DFT results

Within vdW-DF2, MgLa2O4 (Cmce) is found to have a mean atomic volume of 14.8 Å³/atom.
MoW3Te8 (Cc) was studied in HSE06+D3(BJ) (remark: doubtful: it includes the strain energy of another functional's geometry), where its configurational energy (Pm ordering taken as zero) equals -0.104 meV/atom.
Within rVV10, C5H5Br5 (P2_1/c) (at 2 GPa) (remark: without LO-TO splitting) is found to have a maximum zone-center phonon frequency (no LO-TO splitting) of 3075 1/cm.
Ti3Te4 (P6_3/m) was studied in HSEsol, where its D(E) averaged from about 0.4 eV below to about 0.4 eV above EF equals 0.412 states/eV per atom.
Within r2SCAN, MgHg3S2Se2 (Fmm2) is found to have a mean atomic volume of 26.9 Å³/atom.
rhombohedral BiAlO3 ((10-10) in-plane biaxial strain of -1%) was studied in HSE06, where its theoretical band gap equals 4.09 eV.
Sn2PbCdTe4 (Cmmm) was studied in N12, where its enthalpy of formation equals -0.26 eV atom⁻¹.
C22H24Se4 (P-1) (with the lattice vectors of C22H24S4) was studied in r²SCAN+rVV10, where its harmonic mean of the directional hole effective masses equals 1.593 m0.
NbCo3NiAg (Cm) (ordered, space group Cm, 42% unlike pairs) was studied in r2SCAN (remark: doubtful), where its net spin moment equals 0.75 μ_B/atom.
Within PBE, V6FeNi6 (R-3m) is found to have an enthalpy of formation of -0.12 eV atom⁻¹.
ZrRuSi (P-62m) ([1-100]–[0001] shear strain: +2.4%) was studied in r2SCAN, where its D(E) averaged from about 0.2 eV below to about 0.2 eV above EF equals 0.428 states/eV per atom, its strain energy equals 3.632 meV/atom and its shear stress σs equals 3.054 GPa.
Within vdW-DF-C09, Cu2RhCo4Ni (P4/mmm) (remark: doubtful: it includes the strain energy of another functional's geometry) is found to have an enthalpy of formation of 0.14 eV atom⁻¹.
Within EV93, Sr3Sc2O6 (I4/mmm) ([100]–[001] shear strain: +4.5%) is found to have a theoretical band gap of 3.10 eV.
C10H24N2NiO6 (C2) (at 1 GPa) was studied in optB86b-vdW+U, where its maximum local spin moment equals 1.797 μ_B.
RuNi2Al3 (P-3m1) was studied in PBEsol+DMFT, where its largest long-lived d-shell local moment in the paramagnetic state equals 0.090 μ_B, its largest equal-time local magnetic moment of any d shell equals 1.349 μ_B and its quasi-particle mass in units of the bare band mass equals 1.190.
Within HSE06, BaCuO2 (Cmmm) is found to have an enthalpy of formation of -1.49 eV atom⁻¹.